Simulation summary

We ran r2SCAN+rVV10 on the reaction Al-O + HF → Al-F + H-O of one molecule with one Al-O bond in a-Al$_2$SiO$_5$ (product, from one representative scissile bond (1.75 Å) with the attacked Al centre bound to 4 O and the leaving-group O bound to 3 Al at 93° and 146° to the scissile bond) (remark: a learned potential made the glass; other bonds change too) and found that its net Bader charge of the aluminum atom under attack is 2.50 e, its partial charge (Bader) on the leaving O is -1.51 e, its Bader charge on the F atom of the molecule is -0.89 e and its Bader charge of the transferred hydrogen is 0.66 e.

When the reaction Al-O + NH3 → Al-NH2 + H-O of one molecule with one Al-O bond in amorphous Al2O3 (at one 1.83 Å bond picked for a low transition state, with the attacked Al bonded to 5 O, and the leaving O to 3 Al at angles of 118° and 148° to the bond, in the product) is calculated with r2SCAN+rVV10 (remark: a learned potential made the glass; other bonds change too), the net Bader charge of the aluminum atom under attack is 2.48 e, the partial charge (Bader) on the leaving O is -1.49 e, the Bader charge on the N atom of the molecule is -1.67 e and the Bader charge of the transferred hydrogen is 0.61 e.

We ran r2SCAN+rVV10 on the reaction Al-N + HF → Al-F + H-N of one molecule with one Al-N bond in amorphous AlN (at one 1.86 Å bond picked as typical, with the attacked Al bonded to 4 N, and the leaving N to 4 Al at angles of 84°, 112° and 136° to the bond, before the molecule comes) (remark: a learned potential made the glass) and found that its net Bader charge of the aluminum atom under attack is 2.40 e and its partial charge (Bader) on the leaving N is -2.38 e.

We ran r2SCAN+rVV10 on the reaction Al-N + H2O → Al-OH + H-N of one molecule with one Al-N bond in a-Al$_3$O$_3$N (at one 1.87 Å bond picked for a low transition state, with the attacked Al bonded to 2 O and 2 N, and the leaving N to 4 Al at angles of 82°, 110° and 156° to the bond, before the molecule comes) (remark: a learned potential made the glass) and found that its net Bader charge of the aluminum atom under attack is 2.45 e and its partial charge (Bader) on the leaving N is -2.39 e.

When the reaction Al-O + HF → Al-F + H-O of one molecule with one Al-O bond in a-HfAl$_2$O$_5$ (at one 1.88 Å bond picked for a low product, with the attacked Al bonded to 6 O, and the leaving O to 3 Al at angles of 89° and 120° to the bond, before the molecule comes) is calculated with r2SCAN+rVV10 (remark: a learned potential made the glass), the net Bader charge of the aluminum atom under attack is 2.51 e and the partial charge (Bader) on the leaving O is -1.67 e.

When the reaction Al-O + HF → Al-F + H-O of one molecule with one Al-O bond in a-Zr$_2$Al$_2$O$_7$ (at one 2 Å bond picked as typical, with the attacked Al bonded to 6 O, and the leaving O to 2 Al and 1 Zr at angles of 98° and 126° to the bond, in the product) is calculated with r2SCAN+rVV10 (remark: a learned potential made the glass; other bonds change too; the molecule falls apart with no barrier), the net Bader charge of the aluminum atom under attack is 2.52 e, the partial charge (Bader) on the leaving O is -1.44 e, the Bader charge on the F atom of the molecule is -0.85 e and the Bader charge of the transferred hydrogen is 0.62 e.